| formula | space group | method | remark | site magnetic moment (max.) [μB] | saturation magnetic polarisation Js [T] | FM stabilisation energy against the most favourable competing order [meV per magnetic atom] |
|---|---|---|---|---|---|---|
| MnTbCsS3 | Cmcm | r2SCAN+rVV10 | 4f moments left out | 4.00 | 0.00 | -85 |